Computed values

We ran our DFT code (r2SCAN) on zinc-doped GaP with a dopant concentration of 10^17.1 cm⁻³, annealed at 500 °C after growth at 1000 °C, an anion share of 0.55 and a hydrogen partial pressure of 10^−2 bar and found that its log₁₀ of the hole density in cm⁻³ is 17.07, its common logarithm of the compensating charge per cubic centimetre is 12.03, its log10 of the solid solubility limit in atoms/cm³ is 20.37 and its μ − μ_sat is -1.47 eV.

When SnO, doped with 10^19.15 cm⁻³ Li, grown at 540 °C with anion share 1 is calculated with VASP (PBEsol) (remark: an upper limit), the common logarithm of the compensating charge per cubic centimetre is 12.

When dilute Al in Cu (650 °C) is calculated with PBEsol energies in the five-frequency model, the solute tracer diffusion activation energy is 2.06 eV.

We ran r2SCAN+rVV10 on Ba3RhO (Pnma) and found that its mean atomic volume is 27.8 A^3/atom.